DFT results

* Ag2BiZnF8 in P2/m: r²SCAN magnitude of ms(Ag) with SOC 0.32 μB, total spin moment (SOC included) 0.98 μB per formula unit
* LiMnUSe4 in Imma: r²SCAN+rVV10 magnitude of ms(Mn) with SOC 4.20 μB, magnitude of ms(U) with SOC 1.59 μB, total spin moment (SOC included) 5.94 μB per formula unit
* MnAl2I4Br4 in C2/m: r²SCAN+U+rVV10 magnitude of ms(Mn) with SOC 4.59 μB
* Fr2KCrH6 in Fm-3m: r²SCAN magnitude of ms(Cr) with SOC 2.21 μB
* Bi2NiGeO6 in R3: r²SCAN+U magnitude of ms(Ni) with SOC 1.69 μB
* KTl2NpBr6 in P21/c: r²SCAN+rVV10 magnitude of ms(Np) with SOC 3.62 μB, total spin moment (SOC included) 3.88 μB per formula unit
* NiRh3Pt in C2/m: r²SCAN magnitude of ms(Ni) with SOC 0.93 μB, magnitude of ms(Pt) with SOC 0.19 μB, total spin moment (SOC included) 1.83 μB per formula unit
* W3Fe in Cmmm: r²SCAN magnitude of ms(Fe) with SOC 2.63 μB
* ThPuO4 in R-3m: r²SCAN magnitude of ms(Pu) with SOC 3.51 μB, total spin moment (SOC included) 3.86 μB per formula unit
* Fe2RhAu in P4/mmm: r²SCAN magnitude of ms(Fe) with SOC 3.27 μB, magnitude of ms(Rh) with SOC 0.81 μB, magnitude of ms(Au) with SOC 0.16 μB, total spin moment (SOC included) 7.22 μB per formula unit
* CeTh2PuS4 in P2/m: r²SCAN magnitude of ms(Ce) with SOC 0.90 μB, magnitude of ms(Pu) with SOC 4.76 μB, total spin moment (SOC included) 5.31 μB per formula unit
* Na2Pu2TiSe6 in C2/m: r²SCAN+rVV10 magnitude of ms(Pu) with SOC 4.54 μB, magnitude of ms(Ti) with SOC 0.30 μB, total spin moment (SOC included) 9.70 μB per formula unit